Q: What does HSE06 hybrid DFT give for Pd on In's site in InAl3As4 (space group P-43m) (an ordered alloy)?
A: The r_min(Pd–As), charge state q = +1 is 2.44 Å, the off-center displacement of Pd (charge state +1) is 0.14 Å, the r_min(Pd–As), charge state q = 0 is 2.48 Å, the off-center displacement of Pd (charge state 0) is 0.01 Å, the r_min(Pd–As), charge state q = -1 is 2.46 Å and the off-center displacement of Pd (charge state -1) is 0.15 Å.